fluorite-type AuAl2 | GGA-PBE | bulk modulus B_0: 105 GPa
NaCl [#225], on the lattice of NaBr | RPBE | calculated smallest direct gap: 4.538 eV [expt.: unstrained NaCl (NaCl structure, Fm-3m): band gap 8.5 eV (approximate value)]